We ran rSCAN on NbHf2MoC4 [Cmm2] (on the lattice of NbW2MoC4) and found that its calculated band-gap energy is 0.0 eV.